According to r²SCAN, Ga in place of Ge or Si at the interface of PtSi(110) on Si0.5Ge0.5(111) (1.25×10¹⁴ per cm²) (remark: the Fermi level reaches a band edge; an idealized interface; this method failed its lab check) has a shift of the electron barrier (doped less clean) of -0.01 eV.
At the HSE level, TiGe2(010)/Ge(001) contact with Sn dopant atoms on interfacial Ge sites (1.24×10¹⁴ per cm²) (remark: an idealized interface; the same calculation in r2SCAN failed its lab check) shows a shift of the electron barrier (doped less clean) of 0.03 eV.